Calculated properties

At the HSE06 ΔSCF on r2SCAN geometries level, the complex formed by the Zn vacancy and S on the O site in zincite (zinc oxide) (charge -2, atom: O with 3 Zn at 1.88 to 1.89 Å, 2.3 Å from the defect) (remark: such values missed their lab check) shows an O 1s core-level shift relative to the perfect crystal of -1.94 eV.
According to HSE06 ΔSCF, an O atom (bonded to 3 La at 2.29 to 2.63 Å; 2.4 Å into the amorphous La2O3 from the interface) in a stack of all-amorphous La2O3-on-SiO2 stack (remark: atoms' shifts narrowly missed their lab check; one small model of the interface) has an O 1s BE shift (reference: mean peak position inside the amorphous La2O3 film) of 0.01 eV.
According to HSE06 ΔSCF, an O atom (bonded to 1 O at 1.42 Å and 2 Hf at 2.03 to 2.16 Å; bonded to the added O; 0.1 Å into the orthorhombic HfO2 from the interface) at interstitial O (charge 0; 1.3 Å into the amorphous SiO2 from the interface) in a stack of orthorhombic HfO2(100) on amorphous SiO2 (remark: atoms' shifts narrowly missed their lab check; one small model of the interface) has a core-level O 1s binding-energy shift (relative to the mean line inside the orthorhombic HfO2 without the defect) of 2.75 eV.
At the HSE06 ΔSCF level, an O atom (bonded to 1 H at 0.99 Å, 1 Ga at 1.96 Å, 1 Zn at 2.24 Å and 1 In at 2.47 Å; bonded to the added H; 4.0 Å into the amorphous InGa3Zn2O8 from the interface) at W on Ga's site with added H (charge +4; 2.8 Å into the amorphous InGa3Zn2O8 from the interface) in a stack of all-amorphous Al2O3-on-InGa3Zn2O8 stack (remark: atoms' shifts narrowly missed their lab check; one small model of the interface; includes a wider rearrangement of the stack; a lower structure may be missing) shows a ΔEB(O 1s) referenced to the average line position inside the a-InGa3Zn2O8 layer without the defect of 1.82 eV.